DFT results

amorphous SiO2 with 4.1 OH per nm², reaction O-[C3H9Si]* + Hf(MeCp)2Me2 → O-Hf(MeCp)2Me* + [C3H9Si]Me (Hf(MeCp)2Me2 = dimethylbis(methylcyclopentadienyl)hafnium) at a full inhibitor layer of (dimethylamino)trimethylsilane (bound by SiMe3(NMe2) + H* → SiC3H9* + C2H7N; 2.8 per nm²), 1.45 nm² cell by rev-vdW-DF2//r2SCAN+rVV10 (remark: not checked against measurements; a higher saddle may lie on the way; one patch of a glass that a learned potential made; the slab has a lower form) -> ETS − E(separated reactants) 2.56 eV, ΔE‡ (from the adsorbed state) 3.16 eV
bare Ru(0001), reaction Hf(NMe2)4 → C8H23HfN4* + H* (by C-H scission; Hf(NMe2)4 = tetrakis(dimethylamido)hafnium) at a full inhibitor layer of N,N-dimethylaniline (bound by PhNMe2 → C8H10N* + ½ H2; 1.9 per nm²), 1.57 nm² cell by optB88-vdW//r2SCAN+rVV10 (remark: not checked against measurements; the inhibitors move aside, over an unknown barrier) -> ETS − E(separated reactants) 0.60 eV, ΔE‡ (from the adsorbed state) 1.65 eV, TS energy on the inhibited surface relative to that on the uninhibited surface, each at its best site 3.33 eV, reaction energy with the products still adsorbed, referenced to the separated reactants 0.11 eV
bare Cu(111) surface, reaction [C4H9S]* + TaCl5 → Cl* + [C4H9S]TaCl4 at a full inhibitor layer of butanethiol (bound by BuSH → C4H9S* + ½ H2; 6.1 per nm²), lateral cell area: 1.48 nm² by rev-vdW-DF2//r2SCAN+rVV10 (remark: not checked against measurements; the top may be a constrained point on the way into the layer) -> ETS − E(separated reactants) 4.24 eV
bare Mo(110) surface, reaction Hf(NMe2)4 → Hf(NMe2)3* + NMe2* (Hf(NMe2)4 = tetrakis(dimethylamido)hafnium) at a full inhibitor layer of butanethiol (bound by BuSH → C4H9S* + ½ H2; 5.9 per nm²), less one molecule per cell,, lateral cell area: 1.54 nm² by r2SCAN+rVV10 (remark: not checked against measurements; a surface atom is drawn up, over an unknown barrier; from a constrained structure, not a true saddle) -> ETS − E(separated reactants) 5.69 eV, ΔE‡ (from the adsorbed state) 6.27 eV, TS energy on the inhibited surface relative to that on the uninhibited surface, each at its best site 8.89 eV
amorphous HfO₂ with 6.7×10¹⁴ OH/cm², reaction O-H* + AlMe2(OiPr) → O-AlMe2* + iPrOH (AlMe2(OiPr) = isopropoxodimethylaluminium), lateral cell area: 1.19 nm² by optB88-vdW//r2SCAN+rVV10 (remark: r2SCAN+rVV10 missed its lab check on barriers; one patch of a glass that a learned potential made) -> ETS − E(separated reactants) -2.19 eV
a-Si₃N₄ with 4.3 NH₂/nm² and 4.3 NH/nm², reaction N-H* + HfCp(NMe2)3 → N-Hf(C5H5)(NMe2)2* + HNMe2 (HfCp(NMe2)3 = (cyclopentadienyl)tris(dimethylamido)hafnium) at a full inhibitor layer of pivalic acid (bound by tBuCOOH + NH2* → C5H9O2* + NH3; 3.4 per nm²), less one molecule per cell,, lateral cell area: 1.16 nm² by HSE06-D3(BJ)//r2SCAN+rVV10 (remark: not checked against measurements; from a constrained structure, not a true saddle; its edge-sharing tetrahedra may be unusually reactive; one patch of a glass that a learned potential made; the slab has a lower form) -> ETS − E(separated reactants) 3.14 eV, ΔE‡ (from the adsorbed state) 4.01 eV, TS energy on the inhibited surface relative to that on the uninhibited surface, each at its best site 3.74 eV
amorphous Al₂O₃ with 7.2×10¹⁴ OH/cm², reaction [C4H10O3P]* + Ru(tmm)(CO)3 → [C4H10O3P]Ru(tmm)(CO)2* + CO (Ru(tmm)(CO)3 = tricarbonyl(trimethylenemethane)ruthenium) at a full inhibitor layer of butylphosphonic acid (bound by BuPO3H2 + OH* → PC4H10O3* + H2O; 5.4 per nm²), less one molecule per cell,, lateral cell area: 1.11 nm² by optB88-vdW//r2SCAN+rVV10 (remark: not checked against measurements; one patch of a glass that a learned potential made; the reference layer relaxed to a lower form; the slab has a lower form) -> ETS − E(separated reactants) 0.81 eV, ΔE‡ (from the adsorbed state) 1.62 eV, reaction energy with the products still adsorbed, referenced to the separated reactants 0.66 eV, overall reaction energy, separated reactants to separated products 1.02 eV
bare W(110) surface, reaction Mo(cht)(CO)3 → C10H7MoO3* + H* (by C-H scission; Mo(cht)(CO)3 = tricarbonyl(cycloheptatriene)molybdenum) at a full inhibitor layer of acetic acid (bound by AcOH → C2H3O2* + ½ H2; 7.4 per nm²), less one molecule per cell,, lateral cell area: 1.48 nm² by optB88-vdW//r2SCAN+rVV10 (remark: not checked against measurements; a lower path may exist) -> ETS − E(separated reactants) 2.63 eV, ΔE‡ (from the adsorbed state) 3.28 eV, TS energy on the inhibited surface relative to that on the uninhibited surface, each at its best site 7.35 eV
pristine (100) surface of TiN, reaction [C2H3O2]* + Mo(NtBu)2(NMe2)2 → NMe2* + [C2H3O2]Mo(NtBu)2(NMe2)* (Mo(NtBu)2(NMe2)2 = bis(tert-butylimido)bis(dimethylamido)molybdenum) at a full inhibitor layer of acetic acid (bound by AcOH → C2H3O2* + ½ H2; 5.6 per nm²), less one molecule per cell,, lateral cell area: 1.78 nm² by r2SCAN+rVV10 (remark: not checked against measurements; other bonds change too) -> ETS − E(separated reactants) 1.03 eV, ΔE‡ (from the adsorbed state) 2.17 eV, reaction energy with the products still adsorbed, referenced to the separated reactants -0.09 eV
hydrogenated amorphous silicon carbonitride (SiCN:H) with 39% H (modelled as Si36N22C28H54), reaction Si-CH3 + CH3OH → Si-OCH3 + CH4 of one molecule with one Si-CH3 bond, at one 1.86 Å bond picked for a low transition state, with the attacked Si bonded to 2 N and 2 C, and the leaving C to 3 H and 1 Si at angles of 110°, 111° and 112° to the bond by r2SCAN+rVV10 (remark: barely checked against measurements; the glass is a bond-switching model; probably about 0.2 eV too low, to judge by coupled cluster on molecules) -> relative TS energy ΔETS (w.r.t. the gas-phase reactant and guest-free glass) 1.21 eV, transition-state energy above the molecule's lowest state beside the bond 1.70 eV